Calculated properties

Crystal & Space group & Case & Functional & Remark & Substitution energy [eV] \\
\hline
Cu2HgGeSe2Te2 & C2 & As substituting for Te, 1 in 8 & r2SCAN+SOC & doubtful: it includes the strain energy of another functional's geometry & 0.44 \\